According to LAK on r2SCAN geometries, an In atom (bonded to 5 O; 2.92 Å from the defect) at interstitial H (charge -1; as H on metal; nearest metals Ga at 1.6 Å, In at 2.3 Å, In at 2.9 Å, In at 3.5 Å and In at 3.6 Å) in amorphous oxide of In and Ga in the atomic ratio 2:1 (remark: such values missed their lab check, which had only other elements; a learned potential made the glass; usually not the lowest form at this charge; includes a lasting rearrangement of the glass) has an indium-115 quadrupolar coupling C_Q of -211 MHz.

At the HSE06 on r2SCAN geometries level, an In atom (bonded to 5 O; to 6 O without the defect; 2.67 Å from the defect) at an O vacancy (charge +2; the missing O was bonded to 2 In and 2 Zn; nearest metals Zn at 2.1 Å, In at 2.4 Å, Zn at 2.5 Å, In at 2.7 Å and In at 3.2 Å) in amorphous oxide of In and Zn in the atomic ratio 2:1 (remark: such values missed their lab check, which had only other elements; a learned potential made the glass; the sign means little, as η is near 1) shows an indium-115 quadrupolar coupling C_Q of 165 MHz.

According to r2SCAN meta-GGA, an In atom (bonded to 5 O; 2.55 Å from the defect) (the lower in coupling of 2 such) at interstitial H (charge +1; as a hydroxyl; nearest metals In at 2.5 Å, In at 2.6 Å, In at 2.6 Å, In at 2.7 Å and In at 3.2 Å) in In-Ga-Zn oxide (amorphous, 10:1:1 metal atomic ratio) (remark: such values missed their lab check, which had only other elements; a learned potential made the glass) has an indium-115 quadrupolar coupling C_Q of -279 MHz and an EFG asymmetry parameter η of 0.40.

At the LAK on r2SCAN geometries level, an In atom (bonded to 6 O; 3.66 Å from the defect) at interstitial H (charge +1; as a hydroxyl; nearest metals Zn at 2.4 Å, In at 2.6 Å, In at 2.7 Å, In at 3.0 Å and In at 3.1 Å) in amorphous In-Zn oxide (In:Zn = 5:1) (remark: such values missed their lab check, which had only other elements; a learned potential made the glass) shows an indium-115 quadrupolar coupling C_Q of -293 MHz.

According to HSE06 on r2SCAN geometries, an In atom (bonded to 5 O; 3.46 Å from the defect) at an O vacancy with one H 2.1 Å away (charge -1; as H on metal; the missing O was bonded to 3 In; the metals nearest to the vacant site are In at 1.6 Å, In at 1.8 Å, In at 2.1 Å, In at 3.6 Å and In at 3.8 Å) in In2O3 in the amorphous phase (remark: such values missed their lab check, which had only other elements; a learned potential made the glass; it may ionize in a larger cell; metals trap two of the electrons, and in HSE06 such forms are almost never as stable as charge +1) has an indium-115 quadrupolar coupling C_Q of 129 MHz.

According to r2SCAN meta-GGA, an In atom (with a share of the trapped electrons; neighbours O at 2.11, 2.18, 2.21 and 2.37 Å; nearest metal In at 2.88 Å; 5.15 Å from the defect) at interstitial H (charge -1; as a hydroxyl; nearest metals Zn at 2.4 Å, Zn at 2.6 Å, Ga at 2.7 Å, In at 2.7 Å and In at 3.0 Å) in amorphous In-Ga-Zn oxide (In:Ga:Zn = 3:2:1) (remark: such values missed their lab check, which had only other elements; a learned potential made the glass; metals trap two of the electrons, and in HSE06 such forms are almost never as stable as charge +1; includes a lasting rearrangement of the glass) has an indium-115 quadrupolar coupling C_Q of 372 MHz and an EFG asymmetry parameter η of 0.09.